Calculated properties

## SrNi2Ge (space group P63/mmc)
r²SCAN with spin–orbit coupling results
remark: not checked against measurements
specific Sharvin conductance, (0001) plane: 0.191 ×10¹⁵ S/m²
specific Sharvin conductance, (10-10) plane: 0.862 ×10¹⁵ S/m²
specific Sharvin conductance, (11-20) plane: 0.849 ×10¹⁵ S/m²
specific Sharvin conductance, (10-11) plane: 0.819 ×10¹⁵ S/m²
direction-averaged specific Sharvin conductance: 0.686 ×10¹⁵ S/m²

## polar orthorhombic (Pca21) ZrO2 with Al on 6.25% of the cation sites and compensating vacancies on 1.56% of the O sites, clamped to the polar phase's (001) plane at -1% biaxial strain, in its own lowest orientation, one quasi-random Zr30Al2O63 cell
HSE06 on r²SCAN+rVV10 geometries results
remark: not checked against measurements
calculated Eg (counting any defect levels): 5.19 eV

## gas-phase dissociative electron attachment e⁻ + AcOMe → CH3OC(O)CH2 + H⁻, parent molecule: methyl acetate
PBE0-D3(BJ)//ωB97X-D3(BJ) results
remark: not checked against measurements
thermodynamic threshold energy at 0 K: 3.45 eV

## clean Ge(001)-2×1, with its top layer of Si, reaction GeH4(g) → GeH3* + H* (dissociative adsorption) at the two atoms of one dimer (bare Si and bare Si), 2.56 nm² cell
r²SCAN+rVV10 results
remark: not checked against measurements
adsorption energy before reaction, E(adsorbed) − E(separated): -0.46 eV
reaction energy from separated reactants to product: -2.42 eV

## gaseous Rh(MeCp)2, name: bis(methylcyclopentadienyl)rhodium
ωB97M-V without VV10//ωB97X-D3(BJ) results
remark: not checked against measurements
isotropic static electronic polarizability: 24.5 Å3

## *CH3C(O)CHC(CH2)O + *O → *CH2C(O)CHC(CH2)O + *OH on Rh(211)
optB88-vdW//rev-vdW-DF2 results
remark: not checked against measurements
reaction energy at infinite separation of the adsorbed species: -0.33 eV

## the reaction Mo(N(CH3)2)4* → Mo(N(CH3)2)3* + N(CH3)2* on Si-terminated tetragonal MoSi2(112)
RPBE//rev-vdW-DF2 results
remark: the path may rise further; the barrier may be too low, as DFT didn't follow the whole path; only an estimate, as no saddle converged
transition-state energy referenced to the vapor-phase reactant: 0.95 eV

## Br2 adsorbed on bare α-Al2O3(0001), coverage 0.73 per nm², intact
r²SCAN+rVV10 results
Q_Bader(adsorbate), net: -0.15 e
E_vac(after adsorption) − E_vac(before adsorption): 0.10 eV

## β-Ga2O3 (space group C2/m), W on Ga's site, charge +2, spin 1/2, on the Ga site with 6 O at a mean 2.00 Å, about Cs symmetry, nucleus: W with 6 O at 1.91 to 2.07 Å, part of the defect and with the most spin
DD-PBE0 on HSE06 geometries results
∫(ρ↑ − ρ↓) dV over the atom's Voronoi cell: 0.761 electrons

## amorphous InGaZnO4 of low density (5.24 g/cm³), O atom (bonded to 2 In and 1 Ga at 1.82 to 2.14 Å), defect-free, quenched sample 4
HSE06 on r²SCAN geometries results
remark: such values missed their lab check; a learned potential made the glass
NQCC C_Q for ¹⁷O: 5.21 MHz

## TiH(CH3)Cl2(a) + H(a) → Ti(CH3)Cl2(a) + H2(a) on Al3Ti(110) (Al-terminated)
harmonic transition-state theory on optB88-vdW//rev-vdW-DF2 results
remark: the same calculation in rev-vdW-DF2 missed its lab check on barriers; the saddle is only one stage's, and another may be higher; DFT didn't follow the whole path
log10 of the forward rate constant in site⁻¹ s⁻¹ at 200 °C and unit coverages: 3.4
log10 of the forward rate constant in site⁻¹ s⁻¹ at 300 °C and unit coverages: 5.1
log10 of the forward rate constant in site⁻¹ s⁻¹ at 400 °C and unit coverages: 6.4
log10 of the reverse reaction rate per site in s⁻¹ at unit coverages and 300 °C: 6.6

## oxygen vacancy in amorphous mixed Ga–Zn oxide, metal ratio Ga:Zn = 1:5, realization no. 2 of the 150-atom cell
HSE06 + transition-state theory with r²SCAN prefactors results
remark: a learned potential made the glass; not checked against measurements
diffusion activation energy of the defect (charge state +2, 100–400 °C): 1.73 eV
common logarithm of the pre-exponential diffusion constant D₀ in cm² s⁻¹, charge state +2, 100 to 400 °C: -1.0